Simulation summary

GaSc₃N₃As (P3m1); HSE12s; lowest optical phonon at the zone centre (negative if imaginary): 41.70 cm⁻¹
ReB2-type RuB₂ (P6₃/mmc), +1% strain applied along the [0001] axis; PET-OMAD-S (machine-learned potential) (remark: without LO-TO splitting); highest zone-center phonon: 718 cm⁻¹
TiAl3 (Pm-3m), at 12 GPa; GW (G0W0@PBEsol); calculated band gap: 0.00 eV; vs experiment: TiAl3 (phase not stated) at ambient pressure: band gap 0 eV (metallic, no gap)
Zr₄InN₂S (P6̄m2), lattice parameters set to Zr₄InC₂S values; DFT-r2SCAN; resistivity from phonons at 300 K (in the basal plane): 31.38 μΩ cm; resistivity from phonons at 300 K (along c): 105.7 μΩ cm; electron-phonon coupling constant λ: 0.507; electrons' mean free path at 300 K: 4.824 nm
calcium zirconium hafnium oxide (CaZrHf₂O₇) (C2); DFT-HSE06 (remark: without LO-TO splitting); highest zone-center phonon: 852 cm⁻¹
PbGe₉Si₂ (P3m1); DFT-HSE06; density of states within about 0.4 eV of the Fermi level: 0.098 states/eV per atom
B19 MoRh, +2.4% strain applied along the [010] axis; HISS; density of states within about 0.2 eV of the Fermi level: 0.605 states/eV per atom; mean Fermi velocity: 6.238 10⁵ m/s; uniaxial stress, positive in tension: 11.08 GPa
YCu₄Zn₂ intermetallic (I4/mmm), (001) plane strained biaxially by +0.75%; SevenNet-0 (machine-learned potential); volume: 15.2 Å³ per atom